wurtzite indium nitride (P63mc), Cr substituting for In (Cr_In) by DD-RSH-CAM (remark: this charge state isn't settled) => shortest Cr–N separation, defect charge +1 1.90 Å, displacement of Cr from the lattice site in charge state +1 0.01 Å
InAl7N8 (Cm), Cr on In's site, an ordered alloy by DFT-r2SCAN => shortest Cr–N separation, defect charge +3 1.76 Å, displacement of Cr from the lattice site in charge state +3 0.03 Å, shortest Cr–N separation, defect charge +2 1.81 Å, displacement of Cr from the lattice site in charge state +2 0.03 Å, shortest Cr–N separation, defect charge +1 1.87 Å, displacement of Cr from the lattice site in charge state +1 0.03 Å
GaAl7N8 (Cm), Cr substituting for Al (Cr_Al), an ordered alloy, on the 4b site with 4 N neighbours at a mean 1.89 Å by DFT-r2SCAN => shortest Cr–N separation, defect charge -1 2.03 Å, displacement of Cr from the lattice site in charge state -1 0.08 Å, shortest Cr–N separation, defect charge -2 2.09 Å, displacement of Cr from the lattice site in charge state -2 0.14 Å
Ta3N5 (Cmcm), interstitial Cr by DD-RSH-CAM (remark: this charge state isn't settled) => shortest Cr–N separation, defect charge +3 2.05 Å, shortest Cr–N separation, defect charge +2 2.17 Å